DFT results

[r2SCAN+SOC] CuGaCOCl4 [P-1], holes (remark: The holes are so heavy that they may hop rather than move in bands, which the calculation assumes): thermoelectric power at 900 K and a carrier density of 1e+18 cm⁻³ = 832 uV/K, thermoelectric power at 900 K and a carrier density of 1e+19 cm⁻³ = 634 uV/K, thermoelectric power at 900 K and a carrier density of 1e+20 cm⁻³ = 435 uV/K, thermoelectric power at 900 K and a carrier density of 1e+21 cm⁻³ = 236 uV/K
[r2SCAN+SOC] Cd3ZnTe4 [P-43m], electrons: thermoelectric power at 900 K and a carrier density of 1e+18 cm⁻³ = -348 uV/K, thermoelectric power at 900 K and a carrier density of 1e+19 cm⁻³ = -169 uV/K
[r2SCAN+SOC] GaSc2F9 [No. 164], electron carriers (remark: The electrons are so heavy that they may hop rather than move in bands, which the calculation assumes): thermoelectric power at 900 K and a carrier density of 1e+18 cm⁻³ = -914 uV/K, thermoelectric power at 900 K and a carrier density of 1e+19 cm⁻³ = -715 uV/K, thermoelectric power at 900 K and a carrier density of 1e+20 cm⁻³ = -517 uV/K, thermoelectric power at 900 K and a carrier density of 1e+21 cm⁻³ = -317 uV/K
[HSE06+SOC] MgGeO3 [P21/m], holes: thermoelectric power at 900 K and a carrier density of 1e+18 cm⁻³ = 886 uV/K, thermoelectric power at 900 K and a carrier density of 1e+19 cm⁻³ = 688 uV/K, thermoelectric power at 900 K and a carrier density of 1e+20 cm⁻³ = 489 uV/K, thermoelectric power at 900 K and a carrier density of 1e+21 cm⁻³ = 292 uV/K
[HSE06+SOC] CdP2 [I4122], electrons: thermoelectric power at 900 K and a carrier density of 1e+18 cm⁻³ = -550 uV/K, thermoelectric power at 900 K and a carrier density of 1e+19 cm⁻³ = -354 uV/K, thermoelectric power at 900 K and a carrier density of 1e+20 cm⁻³ = -173 uV/K
[HSE06+SOC] alpha'-strontium orthosilicate [No. 62], hole transport: thermoelectric power at 900 K and a carrier density of 1e+18 cm⁻³ = 821 uV/K, thermoelectric power at 900 K and a carrier density of 1e+19 cm⁻³ = 623 uV/K, thermoelectric power at 900 K and a carrier density of 1e+20 cm⁻³ = 425 uV/K, thermoelectric power at 900 K and a carrier density of 1e+21 cm⁻³ = 230 uV/K
[HSE06+SOC] Sr2CaMoO6 [Fm-3m], electrons: thermoelectric power at 900 K and a carrier density of 1e+18 cm⁻³ = -764 uV/K, thermoelectric power at 900 K and a carrier density of 1e+19 cm⁻³ = -566 uV/K, thermoelectric power at 900 K and a carrier density of 1e+20 cm⁻³ = -369 uV/K, thermoelectric power at 900 K and a carrier density of 1e+21 cm⁻³ = -179 uV/K
[HSE06+SOC] cubic tin telluride, electron carriers: thermoelectric power at 900 K and a carrier density of 1e+18 cm⁻³ = 53 uV/K, thermoelectric power at 900 K and a carrier density of 1e+19 cm⁻³ = -26 uV/K, thermoelectric power at 900 K and a carrier density of 1e+20 cm⁻³ = -238 uV/K, thermoelectric power at 900 K and a carrier density of 1e+21 cm⁻³ = -147 uV/K
[r2SCAN+SOC] InCo2Nb2Sb [No. 122], hole transport (remark: The undoped crystal's own electrons and holes change the coefficient by 10 μV/K or more up to 10¹⁹ per cm³ at 900 K, and the second set's often at heavier doping and lower temperature too. Those values hang on the gap, and on giving electrons and holes the same relaxation time. HSE06 gives these bands a gap of 0.89 eV): thermoelectric power at 900 K and a carrier density of 1e+18 cm⁻³ = 242 uV/K, thermoelectric power at 900 K and a carrier density of 1e+19 cm⁻³ = 441 uV/K, thermoelectric power at 900 K and a carrier density of 1e+20 cm⁻³ = 289 uV/K, thermoelectric power at 900 K and a carrier density of 1e+21 cm⁻³ = 152 uV/K
[HSE06+SOC] Be4CdTe5 [No. 119], hole transport: thermoelectric power at 900 K and a carrier density of 1e+18 cm⁻³ = 611 uV/K, thermoelectric power at 900 K and a carrier density of 1e+19 cm⁻³ = 414 uV/K, thermoelectric power at 900 K and a carrier density of 1e+20 cm⁻³ = 230 uV/K, thermoelectric power at 900 K and a carrier density of 1e+21 cm⁻³ = 90 uV/K
[r2SCAN+SOC] orthorhombic-I zirconia [No. 61], hole transport: thermoelectric power at 900 K and a carrier density of 1e+18 cm⁻³ = 778 uV/K, thermoelectric power at 900 K and a carrier density of 1e+19 cm⁻³ = 579 uV/K, thermoelectric power at 900 K and a carrier density of 1e+20 cm⁻³ = 381 uV/K, thermoelectric power at 900 K and a carrier density of 1e+21 cm⁻³ = 182 uV/K
[HSE06+SOC] Ca4Mg[B4O6(OH)6](CO3)2 [No. 12], hole transport (remark: The holes are so heavy that they may hop rather than move in bands, which the calculation assumes): thermoelectric power at 900 K and a carrier density of 1e+18 cm⁻³ = 820 uV/K, thermoelectric power at 900 K and a carrier density of 1e+19 cm⁻³ = 621 uV/K, thermoelectric power at 900 K and a carrier density of 1e+20 cm⁻³ = 423 uV/K, thermoelectric power at 900 K and a carrier density of 1e+21 cm⁻³ = 228 uV/K
[HSE06+SOC] MgCu2SiSeS3 [No. 8], electron carriers: thermoelectric power at 900 K and a carrier density of 1e+18 cm⁻³ = -495 uV/K, thermoelectric power at 900 K and a carrier density of 1e+19 cm⁻³ = -304 uV/K, thermoelectric power at 900 K and a carrier density of 1e+20 cm⁻³ = -165 uV/K, thermoelectric power at 900 K and a carrier density of 1e+21 cm⁻³ = -122 uV/K
[r2SCAN+SOC] VAgRb2S4 [No. 70], electron carriers (remark: The undoped crystal's own electrons and holes change the coefficient by 10 μV/K or more up to 10¹⁸ per cm³ at 900 K, and the second set's often at heavier doping and lower temperature too. Those values hang on the gap, and on giving electrons and holes the same relaxation time. r2SCAN usually makes a gap too narrow. HSE06 gives these bands a gap of 2.36 eV; The electrons are so heavy that they may hop rather than move in bands, which the calculation assumes): thermoelectric power at 900 K and a carrier density of 1e+18 cm⁻³ = -797 uV/K, thermoelectric power at 900 K and a carrier density of 1e+19 cm⁻³ = -636 uV/K, thermoelectric power at 900 K and a carrier density of 1e+20 cm⁻³ = -438 uV/K, thermoelectric power at 900 K and a carrier density of 1e+21 cm⁻³ = -241 uV/K
[r2SCAN+SOC] Ca2BiIrO8 [Cmmm], electrons (remark: The undoped crystal's own electrons and holes change the coefficient by 10 μV/K or more up to 10¹⁸ per cm³ at 300 K, up to 10²⁰ at 600 K and up to 10²¹ at 900 K, and the second set's often at heavier doping and lower temperature too. Those values, of which some even have their sign reversed, hang on the gap, and on giving electrons and holes the same relaxation time. r2SCAN usually makes a gap too narrow. HSE06 gives these bands a gap of 1.25 eV): thermoelectric power at 900 K and a carrier density of 1e+18 cm⁻³ = 204 uV/K, thermoelectric power at 900 K and a carrier density of 1e+19 cm⁻³ = 197 uV/K, thermoelectric power at 900 K and a carrier density of 1e+20 cm⁻³ = 95 uV/K, thermoelectric power at 900 K and a carrier density of 1e+21 cm⁻³ = -174 uV/K
[HSE06+SOC] ZnMg2F6 [No. 58], electron carriers: thermoelectric power at 900 K and a carrier density of 1e+18 cm⁻³ = -559 uV/K, thermoelectric power at 900 K and a carrier density of 1e+19 cm⁻³ = -362 uV/K, thermoelectric power at 900 K and a carrier density of 1e+20 cm⁻³ = -176 uV/K
[HSE06+SOC] Sr2Ta2O7 (strontium pyrotantalate) [No. 36], hole transport: thermoelectric power at 900 K and a carrier density of 1e+18 cm⁻³ = 817 uV/K, thermoelectric power at 900 K and a carrier density of 1e+19 cm⁻³ = 619 uV/K, thermoelectric power at 900 K and a carrier density of 1e+20 cm⁻³ = 421 uV/K, thermoelectric power at 900 K and a carrier density of 1e+21 cm⁻³ = 227 uV/K
[r2SCAN+SOC] YSeO3F [No. 11], hole transport: thermoelectric power at 900 K and a carrier density of 1e+18 cm⁻³ = 790 uV/K, thermoelectric power at 900 K and a carrier density of 1e+19 cm⁻³ = 591 uV/K, thermoelectric power at 900 K and a carrier density of 1e+20 cm⁻³ = 393 uV/K, thermoelectric power at 900 K and a carrier density of 1e+21 cm⁻³ = 196 uV/K
[r2SCAN+SOC] rock-salt erbium phosphide, hole transport (remark: The undoped crystal's own electrons and holes change the coefficient by 10 μV/K or more up to 10²⁰ per cm³ at 300 K, up to 10²¹ at 600 K and up to 10²¹ at 900 K, and the second set's often at heavier doping and lower temperature too. Those values, of which some even have their sign reversed, hang on the overlap, and on giving electrons and holes the same relaxation time. r2SCAN can close a real gap. In the DFT code and without spin-orbit coupling, HSE06 gives these bands no gap): thermoelectric power at 900 K and a carrier density of 1e+18 cm⁻³ = -13 uV/K, thermoelectric power at 900 K and a carrier density of 1e+19 cm⁻³ = -13 uV/K, thermoelectric power at 900 K and a carrier density of 1e+20 cm⁻³ = -9 uV/K, thermoelectric power at 900 K and a carrier density of 1e+21 cm⁻³ = 26 uV/K
[HSE06+SOC] Ba2ZnSbP [P21/m], electrons: thermoelectric power at 900 K and a carrier density of 1e+18 cm⁻³ = -449 uV/K, thermoelectric power at 900 K and a carrier density of 1e+19 cm⁻³ = -500 uV/K, thermoelectric power at 900 K and a carrier density of 1e+20 cm⁻³ = -307 uV/K, thermoelectric power at 900 K and a carrier density of 1e+21 cm⁻³ = -121 uV/K
[r2SCAN+SOC] SrAgAlF6 [P-31c], electrons: thermoelectric power at 900 K and a carrier density of 1e+18 cm⁻³ = -571 uV/K, thermoelectric power at 900 K and a carrier density of 1e+19 cm⁻³ = -374 uV/K, thermoelectric power at 900 K and a carrier density of 1e+20 cm⁻³ = -189 uV/K
[r2SCAN+SOC] ScAlB2O6 [No. 148], electron carriers: thermoelectric power at 900 K and a carrier density of 1e+18 cm⁻³ = -875 uV/K, thermoelectric power at 900 K and a carrier density of 1e+19 cm⁻³ = -677 uV/K, thermoelectric power at 900 K and a carrier density of 1e+20 cm⁻³ = -478 uV/K, thermoelectric power at 900 K and a carrier density of 1e+21 cm⁻³ = -280 uV/K
[HSE06+SOC] AgNO3 (silver nitrate) [No. 160], hole transport: thermoelectric power at 900 K and a carrier density of 1e+18 cm⁻³ = 856 uV/K, thermoelectric power at 900 K and a carrier density of 1e+19 cm⁻³ = 658 uV/K, thermoelectric power at 900 K and a carrier density of 1e+20 cm⁻³ = 460 uV/K, thermoelectric power at 900 K and a carrier density of 1e+21 cm⁻³ = 263 uV/K
[HSE06+SOC] CuYSrTe2S [No. 63], electron carriers: thermoelectric power at 900 K and a carrier density of 1e+18 cm⁻³ = -530 uV/K, thermoelectric power at 900 K and a carrier density of 1e+19 cm⁻³ = -340 uV/K, thermoelectric power at 900 K and a carrier density of 1e+20 cm⁻³ = -159 uV/K